Computed values

- BaHg2Sn2 in P4/nmm, #129: the RPA on formation and cohesion (on PBEsol's orbitals) (remark: from white Sn) formation energy E_f at the RPA level -0.47 eV atom⁻¹
- Nb2N3 in Pnma, #62: the RPA on formation and cohesion (on PBEsol's orbitals) formation energy E_f at the RPA level -0.95 eV atom⁻¹
- CaF2 in Fm-3m: the RPA on formation and cohesion (on r2SCAN's orbitals) formation energy E_f at the RPA level -4.19 eV atom⁻¹, atomisation energy per atom within the random phase approximation (RPA) 5.20 eV atom⁻¹ [measured: formation enthalpy = -290.2 kcal/mol (291 K, precipitated), cohesive energy = 1548 kJ/mol (enthalpy of atomization)]
- YCu2As2 in P-3m1, #164: the RPA on formation and cohesion (on PBEsol's orbitals) (remark: from grey As) formation energy E_f at the RPA level -0.68 eV atom⁻¹